{"compound": "PtSSe", "space_group": "C2/m", "method": "PET-MAD-S 1.6 (machine-learned potential)", "remark": "doubtful: it includes the strain energy of another functional's geometry", "formation enthalpy [eV/atom]": -0.5}
{"compound": "RaPo3", "space_group": "P4/mbm", "system": "As-on-Po substitution (6-fold site), 1 in 24", "method": "DD-RSH-CAM", "remark": "doubtful", "net magnetic moment of the simulation cell (spin only) [μ_B]": 1}
{"compound": "ordered Si3.5Ge1.5C2", "space_group": "P1", "system": "neutral C vacancy defect (site 2 of 4), 28-atom cell", "method": "r2SCAN meta-GGA", "DOS within ~0.4 eV of E_F [states/eV per atom]": 0.117}
{"compound": "La3Ti2N6", "system": "(101)-cut slab, about 8 Å thick (on the ordered crystal's own axes), with Cr for the outermost Ti", "method": "DFT (PBEsol)", "⟨d_NN⟩ [angstrom]": 2.043, "thickness between the outermost atoms [angstrom]": 6.997, "separation between a replacement atom and the closest atom in the rest of the thin film [angstrom]": 1.688}
{"compound": "MgLaSi2(1 1 0) surface", "space_group": "I41/amd", "system": "7.6 Å film", "method": "HSE06 hybrid DFT", "remark": "doubtful: it includes the strain energy of another functional's geometry", "surface energy σ [J m⁻²]": 1.1}
{"compound": "ordered Mg0.5Zn0.5La(1 1 0) surface", "space_group": "P4/mmm", "system": "8.0 Å film", "method": "HSE06 hybrid DFT", "remark": "doubtful", "DOS within ~0.2 eV of E_F [states/eV per atom]": 0.738}
{"compound": "Ce2Br5", "space_group": "P21/m", "method": "DFT (PBEsol)", "DOS within ~0.4 eV of E_F [states/eV per atom]": 1.873, "highest spin moment of any atom [μ_B]": 1.223}
{"compound": "HfPd2Sn", "system": "(110)-cut slab, about 9 Å thick, with Ti for the outermost Hf", "method": "DFT (PBEsol)", "work function Φ [eV]": 4.4}
{"compound": "IrRh2", "space_group": "I41/amd", "system": "(001) surface, 5.7 Å film", "method": "HSE06 hybrid DFT", "work function Φ [eV]": 5.1}
{"compound": "wurtzite zinc(II) selenide", "space_group": "P63mc", "system": "Pt-on-Zn substitution, 1 in 18", "method": "r2SCAN meta-GGA", "net magnetic moment of the simulation cell (spin only) [μ_B]": 2, "highest spin moment of any atom [μ_B]": 0.884}
{"compound": "Y3MnAl3Si2", "space_group": "P-62m", "method": "TM", "remark": "not the ground state", "DOS within ~0.4 eV of E_F [states/eV per atom]": 0.465, "near-E_F spin polarization [%]": -38.26, "highest spin moment of any atom [μ_B]": 2.301}
{"compound": "BaCu2In", "space_group": "P63/mmc", "method": "DFT (PBEsol)", "remark": "without LO-TO splitting", "highest optical phonon frequency at Γ [1/cm]": 202}
{"compound": "Mg3PtAl3Ge2(10-10) surface", "space_group": "P-62m", "system": "5.8 Å film", "method": "r2SCAN+SOC", "DOS within ~0.2 eV of E_F [states/eV per atom]": 0.320}
{"compound": "Sr4PbSe5", "space_group": "I4/m", "system": "(100) surface, 14.7 Å film", "method": "PBEsol+D3", "electron affinity χ [eV]": 2.1}
{"compound": "ordered Sc0.75In0.125Al0.125N", "space_group": "P-42m", "system": "neutral Sc vacancy defect (site 2 of 3), 32-atom cell, from the pure elements", "method": "mBEEF", "remark": "doubtful: the cell, or its vacuum, may be too small for this result", "energy of formation [eV]": 9.0}
{"compound": "WAl", "space_group": "P4/nmm", "system": "(100) surface, 13.0 Å film", "method": "r2SCAN+SOC", "surface energy σ [J m⁻²]": 2.9}